First-principles data

According to PBEsol, a tungsten-on-rhenium substitution in rubidium perrhenate [I4$_{1}$/a] (1 out of 8) has a total spin moment m$_{s}$ of the cell of 1 μB and a maximum local spin moment of 0.197 μB.

According to PBEsol+D3(BJ), a germanium-on-phosphorus substitution (site 1 of 2) in alpha-triphosphorus pentanitride [C2/c] (1 out of 12) (remark: doubtful: the moment doesn't fit the electron count, so bands are partly filled on this k-mesh) has a total spin moment m$_{s}$ of the cell of 0.875 μB and a maximum local spin moment of 0.083 μB.

At the LDA level, a cesium-on-rubidium substitution in Rb$_{2}$CoS$_{2}$ [Ibam] (1 out of 12) (remark: not the ground state) shows a total spin moment m$_{s}$ of the cell of 18 μB and a maximum local spin moment of 2.265 μB.

At the r2SCAN level, a neutral zinc monovacancy (site 3 of 3) in Mg$_{3}$CdZn$_{3}$O$_{7}$ [R3m] (simulation box of 42 atoms) shows a total spin moment m$_{s}$ of the cell of 2 μB and a maximum local spin moment of 0.368 μB.

At the r2SCAN level, an antimony-on-sulfur substitution (site 1 of 2) in ordered ZnS$_{0.5}$Te$_{0.5}$ [R3m] (1 out of 8) (remark: doubtful: the moment doesn't fit the electron count, so bands are partly filled on this k-mesh) shows a total spin moment m$_{s}$ of the cell of 0.555 μB and a maximum local spin moment of 0.071 μB.

At the mTASK level, a lanthanum-on-calcium substitution in CaRhF$_{6}$ [R$\bar{3}$] (1 out of 4) shows a total spin moment m$_{s}$ of the cell of 3 μB and a maximum local spin moment of 0.613 μB.

At the r2SCAN+D3(BJ) level, an antimony-on-tellurium substitution (5-fold site) in beta-tellurium monoiodide (1 out of 12) shows a total spin moment m$_{s}$ of the cell of 1 μB and a maximum local spin moment of 0.348 μB.

At the PBEsol level, a palladium-on-aluminum substitution in Rh2O3(II)-type aluminum oxide (1 out of 16) shows a total spin moment m$_{s}$ of the cell of 1 μB and a maximum local spin moment of 0.524 μB.